Simulation summary

According to r2SCAN meta-GGA, CuGaN₄Si₂ [I4̄] has a formation energy from the elements of -0.82 eV atom⁻¹. According to HSE06 hybrid DFT, Co3O2F4 [P42/mnm] has a computed energy gap of 2.06 eV. At the r2SCAN meta-GGA level, ZrTaOs [Imma] shows a mass per unit volume of 13.90 g/cm³, a cohesion energy of 7.71 eV atom⁻¹ and a total density of states (TDOS) at E_F of 0.734 per eV per atom. At the PET-MAD, harmonic, on a structure that the potential relaxed and DFT didn't level, Al₂HfS₅ [I4̄m2] shows a lowest zone-center optical phonon frequency (MLIP, imaginary shown as negative) of 36 cm-1, a MLIP highest zone-center phonon frequency without the non-analytical correction of 492 cm-1, a lowest cell-doubling zone-boundary phonon frequency (MLIP, imaginary modes shown as negative) of 21 cm-1, a largest imaginary phonon frequency from a machine-learning potential (given as negative, 0 if none) of 0 cm-1, a highest phonon frequency from a machine-learned interatomic potential of 492 cm-1 and a ⟨ω_ph⟩ (ML potential) of 251 cm-1. At the r2SCAN meta-GGA level, AlBeGeLa₂Si [P6₃mc] shows a mass per unit volume of 5.16 g/cm³, an energy above the lowest-energy combination of other phases of 7 meV/atom, a cohesion energy of 4.68 eV atom⁻¹ and a total density of states (TDOS) at E_F of 0.37 per eV per atom. At the r2SCAN meta-GGA level, Ag₄Ba₂O₃ [C2/m] shows a mass per unit volume of 7.63 g/cm³, an energy above the lowest-energy combination of other phases of 117 meV/atom, a cohesion energy of 3.92 eV atom⁻¹ and a total density of states (TDOS) at E_F of 0.11 per eV per atom. According to r2SCAN meta-GGA, F₆Li₂Nb [P3̄1m] has a computed energy gap of 0.57 eV. According to r2SCAN meta-GGA, InMn₂Mo [Fm3̄m] has a magnetization M of 1.40 μB per atom. At the DFT (PBEsol) level, Ba10Ir3O18(O2) [C2] shows a stabilisation energy of spiral magnetic order with respect to the lowest-energy collinear order of 4.5 meV per magnetic atom. At the r2SCAN+rVV10 level, BIr₃Sb [P2₁/m] shows a mass per unit volume of 15.38 g/cm³, an energy above the lowest-energy combination of other phases of 137 meV/atom, a cohesion energy of 6.48 eV atom⁻¹ and a total density of states (TDOS) at E_F of 0.47 per eV per atom. At the r2SCAN+rVV10 level, GeTa2O7 [Ibam] shows a V/N of 13.3 Å³/atom. According to r2SCAN meta-GGA, LiS₃Sc₂ [P3̄m1] has a V/N of 17.8 Å³/atom. At the r2SCAN meta-GGA level, TiWO4 [C2/m] shows a mass per unit volume of 7.65 g/cm³, an energy above the lowest-energy combination of other phases of 27 meV/atom, a cohesion energy of 6.69 eV atom⁻¹ and a total density of states (TDOS) at E_F of 0.30 per eV per atom. At the HSE06 hybrid DFT level, CaMnO2 [I-42d] shows a HSE06-calculated average altermagnetic (AM) splitting of opposite-spin bands of 0.009 eV. At the r2SCAN+U level, AlFe₂O₆V [P1] shows a computed smallest direct band-gap energy E_g,dir of 1.12 eV. At the r2SCAN meta-GGA level, AsCa₂CuGe₂ [R3m] shows a mass per unit volume of 4.62 g/cm³, an energy above the lowest-energy combination of other phases of 13 meV/atom, a cohesion energy of 3.85 eV atom⁻¹ and a total density of states (TDOS) at E_F of 0.03 per eV per atom. According to r2SCAN meta-GGA, GeScW₂ [P1̄] has a formation energy from the elements of -0.40 eV atom⁻¹. According to r2SCAN meta-GGA, AuV [P4/mmm] has a largest local moment of 2.10 μ_B, a magnetisation μ_0M of 0.00 T, an absolute spin polarisation at the Fermi level of 0.00 % and an E(lowest non-FM order) − E(FM) of -212.7 meV per magnetic atom. At the r2SCAN+U+rVV10 level, GeMg₂O₆Si [I2₁2₁2₁] (NM calculation) shows a formation energy from the elements of -2.76 eV atom⁻¹. At the r2SCAN meta-GGA level, the (001) surface plane of BMn₄Si₂ [I4/mmm] shows a γ_surf of 1.42 J m-2. At the r2SCAN meta-GGA level, RbPO3 [Immm] shows a computed smallest direct band-gap energy E_g,dir of 5.58 eV. In experiments on BaO (Fm-3m), the cohesive energy is 983 kJ/mol (298.15 K, enthalpy of atomisation at 298 K). In experiments on BaO (cubic, Fm-3m), the density is 5.992 g/cm³ (single crystal, 298 K). According to r2SCAN meta-GGA, BaO [R-3] has a mass per unit volume of 4.30 g/cm³, an energy above the lowest-energy combination of other phases of 144 meV/atom and a cohesion energy of 5.05 eV atom⁻¹. At the r2SCAN+rVV10 level, BaBiO₅V [Cm] shows a formation energy from the elements of -2.52 eV atom⁻¹. At the r2SCAN meta-GGA level, O₆Ru₂Sr [Pnma] shows a mass per unit volume of 5.78 g/cm³, an energy above the lowest-energy combination of other phases of 20 meV/atom and a cohesion energy of 5.14 eV atom⁻¹.